When the v_S–C_S pair in molybdenite (MoS₂) (space group P6₃/mmc) (2H polytype, at the measured lattice, charge 0, atom: Mo with 1 C at 1.96 Å and 4 S at 2.38 Å, 2.0 Å from the defect) is calculated with HSE06 ΔSCF on r2SCAN geometries (remark: such values missed their lab check, which had only other elements), the ΔEB(Mo 3d) relative to the perfect crystal is -0.15 eV.

When the v_Se–Mo_W pair in 2H-WSe₂ (2H polytype, at the measured lattice, charge 0, atom: Mo with 5 Se at 2.49 to 2.53 Å and 2 W at 3.09 Å, part of the defect) is calculated with r2SCAN ΔSCF (remark: such values missed their lab check, which had only other elements), the ΔEB(Mo 3d) relative to Mo_W (q = 0) is 0.00 eV, the Mo 3d initial-state CLS vs. Mo_W (q = 0) is 0.05 eV and the core-hole screening contribution to the Mo 3d binding-energy shift with respect to substitutional Mo_W with charge 0 is -0.05 eV.

When a Mo atom (bonded to 6 S at 2.39 Å; 3.1 Å into the monolayer MoS2 from the interface) in a stack of h-BN on monolayer MoS2 is calculated with PBEsol ΔSCF on HSE06+D3(BJ) geometries (remark: atoms' shifts narrowly missed their lab check; one small model of the interface), the core-level Mo 3d binding-energy shift (relative to the mean line inside the monolayer MoS2) is 0.00 eV, the initial-state part of the Mo 3d shift (relative to the mean line inside the monolayer MoS2) is 0.00 eV and the final-state (screening) part of the Mo 3d shift (relative to the mean line inside the monolayer MoS2) is 0.00 eV.

We ran r2SCAN ΔSCF on a Mo atom (bonded to 11 Mo at 2.52 to 3.18 Å; bonded to the added Mo; in the electrode's outer plane) at Mo on Al's site (1.9 Å into the amorphous Al2O3 from the electrode's outer plane) in a stack of amorphous Al₂O₃ film with Mo(110) top and bottom electrodes and 6.2 × 10¹⁴ cm⁻² of extra oxygen (remark: atoms' shifts narrowly missed their lab check; one small model of the interface; the stack has a lower, rebuilt form; includes a wider rearrangement of the stack) and found that its ΔEB(Mo 3d) relative to the same atom in the defect-free system is -0.32 eV.